clean Rh(111), surface Rh atom (bonded to 9 Rh, and to C and Co of the adsorbate; 0.2 Å above the adsorbate-free surface's top heavy atom; one of 2 alike) beside reacted dicobalt hexacarbonyl tert-butylacetylene (split into C10H10Co2O4 (on Rh) and 2 × CO (on Rh)), surface coverage 1.01 nm⁻² by RPBE ΔSCF on r2SCAN+rVV10 geometries (remark: its lab check passed, but had no case like this; other products may be lower) → core-level Rh 3d5/2 binding energy (from the Fermi level, calibrated to one measured line) 306.94 eV, core-level Rh 3d5/2 binding-energy shift (relative to the substrate's own line) -0.28 eV